{"compound": "Zn2Si", "space_group": "Fm-3m", "method": "HISS", "elastic constant C44 [GPa]": 49.25, "Poisson's ratio (Hill average)": 0.293, "longitudinal speed of sound in a polycrystal [km/s]": 5.074, "transverse speed of sound in a polycrystal [km/s]": 2.747, "elastic Debye temperature [K]": 355.6}
{"compound": "YFe2GeSi", "space_group": "I4mm", "method": "PET-OMat-S (machine-learned potential)", "elastic constant C44 [GPa]": 79.73, "Poisson's ratio (Hill average)": 0.276, "longitudinal speed of sound in a polycrystal [km/s]": 5.718, "transverse speed of sound in a polycrystal [km/s]": 3.181, "elastic Debye temperature [K]": 423.3}
{"compound": "HfRu2Ge", "space_group": "P4/mmm", "method": "PET-OMAD-S (machine-learned potential)", "elastic constant C44 [GPa]": 104.5, "Poisson's ratio (Hill average)": 0.283, "longitudinal speed of sound in a polycrystal [km/s]": 5.357, "transverse speed of sound in a polycrystal [km/s]": 2.945, "elastic Debye temperature [K]": 398.0}
{"compound": "AgCuGa2Se4", "space_group": "I-42m", "method": "PET-OMAD-S (machine-learned potential)", "elastic constant C44 [GPa]": 31.70, "Poisson's ratio (Hill average)": 0.340, "longitudinal speed of sound in a polycrystal [km/s]": 4.012, "transverse speed of sound in a polycrystal [km/s]": 1.978, "elastic Debye temperature [K]": 232.8}
{"compound": "KRbNa2Se2", "space_group": "P4mm", "method": "PET-OMat-S+D3(BJ) (machine-learned potential)", "elastic constant C44 [GPa]": 10.45, "Poisson's ratio (Hill average)": 0.264, "longitudinal speed of sound in a polycrystal [km/s]": 3.494, "transverse speed of sound in a polycrystal [km/s]": 1.978, "elastic Debye temperature [K]": 213.0}
{"compound": "HfNi2P2", "space_group": "P-3m1", "method": "PBEsol", "elastic constant C44 [GPa]": 72.67, "Poisson's ratio (Hill average)": 0.328, "longitudinal speed of sound in a polycrystal [km/s]": 5.664, "transverse speed of sound in a polycrystal [km/s]": 2.868, "elastic Debye temperature [K]": 398.6}
{"compound": "Ca3SeO6", "space_group": "R-3", "method": "PBE0", "elastic constant C44 [GPa]": 53.63, "highest zone-centre vibration of the computed cell [cm⁻¹]": 762.3, "Poisson's ratio (Hill average)": 0.287, "longitudinal speed of sound in a polycrystal [km/s]": 7.134, "transverse speed of sound in a polycrystal [km/s]": 3.897, "elastic Debye temperature [K]": 563.1}
{"compound": "KTlS2", "space_group": "P-6m2", "method": "PET-OMat-S (machine-learned potential)", "elastic constant C44 [GPa]": 6.71, "Poisson's ratio (Hill average)": 0.335, "longitudinal speed of sound in a polycrystal [km/s]": 2.507, "transverse speed of sound in a polycrystal [km/s]": 1.248, "elastic Debye temperature [K]": 132.3}
{"compound": "V3CrSe8", "space_group": "P-3m1", "method": "rVV10", "remark": "doubtful", "elastic constant C44 [GPa]": 13.71, "Poisson's ratio (Hill average)": 0.249}
{"compound": "Ca2CuN2", "space_group": "I4/mmm", "method": "PET-MAD-S 1.6 (machine-learned potential)", "elastic constant C44 [GPa]": 33.06, "Poisson's ratio (Hill average)": 0.295, "longitudinal speed of sound in a polycrystal [km/s]": 6.307, "transverse speed of sound in a polycrystal [km/s]": 3.400, "elastic Debye temperature [K]": 454.0}
{"compound": "W3Mo2Ru", "space_group": "P4/mmm", "method": "PET-OMAD-S (machine-learned potential)", "elastic constant C44 [GPa]": 99.49, "Poisson's ratio (Hill average)": 0.359, "longitudinal speed of sound in a polycrystal [km/s]": 5.167, "transverse speed of sound in a polycrystal [km/s]": 2.426, "elastic Debye temperature [K]": 328.1}
{"compound": "Mg3PdAl3Ge2", "space_group": "P-62m", "method": "PET-MAD-S 1.6 (machine-learned potential)", "elastic constant C44 [GPa]": 36.25, "Poisson's ratio (Hill average)": 0.282, "longitudinal speed of sound in a polycrystal [km/s]": 5.261, "transverse speed of sound in a polycrystal [km/s]": 2.900, "elastic Debye temperature [K]": 370.5}
{"compound": "ordered Mg0.25Hg0.25Zn0.5Se", "space_group": "I-42m", "method": "PET-OMat-S+D3(BJ) (machine-learned potential)", "elastic constant C44 [GPa]": 26.93, "Poisson's ratio (Hill average)": 0.340, "longitudinal speed of sound in a polycrystal [km/s]": 3.805, "transverse speed of sound in a polycrystal [km/s]": 1.872, "elastic Debye temperature [K]": 214.0}
{"compound": "InAl2P2As", "space_group": "I-4m2", "method": "GFN1-xTB (tight binding)", "elastic constant C44 [GPa]": 37.65, "Poisson's ratio (Hill average)": 0.323, "Vickers hardness (empirical estimate) [GPa]": 4.142, "longitudinal speed of sound in a polycrystal [km/s]": 5.330, "transverse speed of sound in a polycrystal [km/s]": 2.724, "elastic Debye temperature [K]": 320.0}
{"compound": "Al2B6N5P3", "space_group": "P3m1", "method": "GFN1-xTB (tight binding)", "elastic constant C44 [GPa]": 88.87, "Poisson's ratio (Hill average)": 0.270, "longitudinal speed of sound in a polycrystal [km/s]": 10.41, "transverse speed of sound in a polycrystal [km/s]": 5.843, "elastic Debye temperature [K]": 908.0}
{"compound": "LiCdSeI", "space_group": "R3m", "method": "PET-OMat-S (machine-learned potential)", "elastic constant C44 [GPa]": 7.06, "Poisson's ratio (Hill average)": 0.336, "longitudinal speed of sound in a polycrystal [km/s]": 3.041, "transverse speed of sound in a polycrystal [km/s]": 1.511, "elastic Debye temperature [K]": 160.2}